Simulation summary

crystal; case; theory; remark; result
SiHMe3 adsorbed on bare TiN(100); molecular adsorption, coverage 0.86 nm⁻²; vdW-DF2; -; shortest bond from adsorbate H to surface Ti 2.15 Å
BH3 adsorbed on bare anatase TiO2(101); coverage 0.86 per nm², intact; r2SCAN+rVV10; -; "shortest bond from adsorbate H to surface Ti 1.89 Å; shortest bond from adsorbate B to surface O 1.49 Å; largest change in B-H bond length on adsorption 0.110 Å"
adsorbed H₂ on Si/Ti-terminated Ti₅Si₃(0001); -; rev-vdW-DF2; the program warned about an electronic state; "shortest bond from adsorbate H to surface Ti 2.03 Å; H-H bond length within the adsorbate 0.80 Å"
H₂(ads) on clean Ti(0001); molecular adsorption, coverage 0.84 nm⁻²; vdW-DF2; at best metastable, as a reacted form is lower in r2SCAN+rVV10; shortest bond from adsorbate H to surface Ti 2.13 Å
SiH(NMe2)3 adsorbed on bare C54-TiSi2(001); molecular adsorption, coverage 0.64 nm⁻²; rev-vdW-DF2; "the thin slab distorts; the surface is metastable, as it has a lower form"; shortest bond from adsorbate H to surface Ti 2.03 Å